Calculated properties

| crystal | symmetry | system | method | remark | result |
|---|---|---|---|---|---|
| GeSi2N4 | No. 74 | - | HSE06@PBE | - | theoretical band gap 3.04 eV |
| Ni3Cu3Al2 | No. 166 | - | MACE-MPA-0 (machine-learned potential) | - | lowest optical phonon at the zone centre (negative if imaginary) 96.73 cm⁻¹ |
| hexagonal lanthanum oxide | - | +1.5% (10-10) biaxial strain | PBEsol | doubtful | mean electron mass 1.33 m_e |
| NbN | Fm-3m | - | r2SCAN | - | density of states within about 0.2 eV of the Fermi level 0.433 states/eV per atom; mean Fermi velocity 8.986 10⁵ m/s |
| CsBMo2O8 | No. 164 | - | HSE06@PBE | - | theoretical band gap 5.15 eV |
| TiGe2O6 | No. 21 | - | PBE | - | lattice constant a 5.474 Å; lattice constant b 9.847 Å; lattice constant c 6.115 Å; density 2.913 g/cm³; mean distance to the nearest neighbour 1.773 Å |
| HfTiB4 | P6/mmm | +1.2% uniaxial strain along [0001] | PBEsol | - | density of states within about 0.2 eV of the Fermi level 0.122 states/eV per atom; energy relative to the unstrained cell 1.668 meV/atom; uniaxial stress, positive in tension 5.018 GPa |
| HfSn3Se8 | No. 115 | under 2 GPa pressure | PBE | doubtful: the average over energy may be far from the value at the Fermi level itself, and can even change the other way | density of states within about 0.4 eV of the Fermi level 0.242 states/eV per atom |